Calculated properties

crystal	space group	functional	Pt 5d electron count per atom (filled states)	Pt 5d-band center vs. EF (occupied states) [eV]	Zn 3d electron count per atom (filled states)	Zn 3d-band center vs. EF (occupied states) [eV]
Sr3PtZn	P21/m	DFT (r2SCAN)	9.6	-2.99	10	-7.46